Calculated properties

HSE06 on r2SCAN+rVV10 geometries run on 2H-MoS2 (P63/mmc) substitutionally doped with phosphorus to 5.8×10²⁰ cm⁻³ (1.56% of the sulfur sites), bulk layered material, ordered neutral dopants, lattice constants fixed at pristine r2SCAN+rVV10 values, SOC neglected (remark: this method missed its lab check) finished: calculated change in the band gap (undoped host with as many holes in jellium) = -0.048 eV, optical effective mass (undoped host with as many holes in jellium) = 0.764 m_e, unscreened plasma energy (undoped host with as many holes in jellium) = 1.02 eV
DFT (r2SCAN) run on aluminum nitride, boron–silicon complex (B_Al–Si_Al), charge state -1 finished: Bader charge of Al (one atom 2.9 Å from the defect's centre) = 2.40 e, Bader charge of Al (one atom 3.1 Å from the defect's centre) = 2.39 e, Bader charge of N (one atom 3.4 Å from the defect's centre) = -2.39 e, Bader charge of Al (one atom 3.6 Å from the defect's centre) = 2.39 e, Bader charge of N (one atom 3.7 Å from the defect's centre) = -2.39 e, Bader charge of Al (one atom 3.8 Å from the defect's centre) = 2.39 e
rev-vdW-DF2 run on elementary step AlH(CH3)2* → AlH(CH3)* + CH3* over the Al/Co termination of CoAl(110) after deposition of 14.3 Al atoms per nm², supercell area of 0.91 nm² (remark: this method puts whole depositions too far uphill; it may split as it lands) finished: reaction energy (each species adsorbed separately) = -0.27 eV
HSE06 ΔSCF on r2SCAN+rVV10 geometries run on α-cristobalite SiO2(101) slab terminated by 2.4 Me3SiO and 2.4 OH groups per nm² of surface, C atom (in a molecule with no bond to the surface; bonded to 3 H and S) of intact adsorbed MeSO3H, areal coverage of 0.61 per square nanometer (remark: its lab check passed, but had no case like this; one of several forms of this termination) finished: core-level C 1s binding energy (from the vacuum level of the adsorbate-free surface, calibrated to one measured line) = 290.97 eV
RPBE on r2SCAN geometries run on interstitially incorporated K in amorphous TaN, relaxation started from the biggest holes in the network, averaged over sites (remark: the same calculation in r2SCAN missed its lab check; a learned potential made the glass; the glass settled further at some sites; an estimate, as the glass settled further at some sites; other atoms move most in some hops; single hops understate the barrier to diffusion) finished: solution energy at the easiest hop's saddle (against bulk K) = 5.25 eV
rev-vdW-DF2 run on RuCp adsorbed on Al/Ru-terminated RuAl(110) finished: net Bader charge on the adsorbate = -0.38 e, work function change on adsorption (one adsorbate per 1.01 nm²) = -0.70 eV, highest harmonic wavenumber of the adsorbate = 3159 cm-1
LAK on r2SCAN geometries run on a-In-Ga-O (cation ratio In:Ga = 1:2), O atom (bonded to 1 In and 2 Ga; 3.28 Å from the defect) at an O vacancy holding one H (charge +1; as H on metal; the missing O was bonded to 1 In and 3 Ga; nearest metals Ga at 1.9 Å, Ga at 1.9 Å, Ga at 2.2 Å, In at 2.3 Å and Ga at 3.4 Å) (remark: such values missed their lab check; a learned potential made the glass) finished: quadrupole coupling C_Q of ¹⁷O = 5.00 MHz
HSE06 ΔSCF on r2SCAN+rVV10 geometries run on clean (-111) face of ZrO2 in the monoclinic phase, Cl atom (bonded to Cl, and to Zr of the surface) of intact adsorbed Cl2, areal coverage of 0.75 per square nanometer (remark: its lab check passed, but had no case like this; at best metastable, as a reacted form is lower; less sure, as electrons probably drifted into a level that the hole pulls down) finished: core-level Cl 2p3/2 binding energy (from the vacuum level of the adsorbate-free surface, calibrated to one measured line) = 206.47 eV